DFT results

## NaC6 (R3m, rhombohedral)
DFT-r2SCAN results
net magnetic moment: 0.00 μB/atom